Crystal  Space group  Theory  Result
intermetallic Ta6VRu5  Cmmm, #65  DFT (r2SCAN)  resistivity times mean free path along worst axis 21.0 ×10⁻¹⁶ Ω m²; spin polarisation of current 12 %
intermetallic SrNi6Ga12  R-3m, #166  DFT (r2SCAN)  resistivity times mean free path along worst axis 42.1 ×10⁻¹⁶ Ω m²
intermetallic HfPd3  R-3m, #166  DFT (r2SCAN)  resistivity times mean free path along worst axis 34.8 ×10⁻¹⁶ Ω m²
intermetallic AgIn6Sn  P-1, #2  DFT (r2SCAN)  resistivity times mean free path along worst axis 15.5 ×10⁻¹⁶ Ω m²
intermetallic PdSn3  Cmcm, #63  DFT (r2SCAN)  resistivity times mean free path along worst axis 12.1 ×10⁻¹⁶ Ω m²
intermetallic BaPtCd2  Cmcm, #63  DFT (r2SCAN)  resistivity times mean free path along worst axis 34.8 ×10⁻¹⁶ Ω m²
YbAu3Ga7  R-3c  DFT (r2SCAN)  resistivity times mean free path along worst axis 23.1 ×10⁻¹⁶ Ω m²
intermetallic In3Ga3Sn  R-3, #148  DFT (r2SCAN)  resistivity times mean free path along worst axis 16.6 ×10⁻¹⁶ Ω m²
Nb8PdSi2Sb4  I-42m, #121  DFT (r2SCAN)  resistivity times mean free path along worst axis 21.2 ×10⁻¹⁶ Ω m²
Hf2Rh3Sn2  R3m  DFT (r2SCAN)  resistivity times mean free path along worst axis 39.8 ×10⁻¹⁶ Ω m²; spin polarisation of current 100 %
intermetallic Cu2Ag5Au4  P2/m, #10  DFT (r2SCAN)  resistivity times mean free path along worst axis 15.5 ×10⁻¹⁶ Ω m²
intermetallic Y2TaPd9  P4/mmm, #123  DFT (r2SCAN)  resistivity times mean free path along worst axis 41.7 ×10⁻¹⁶ Ω m²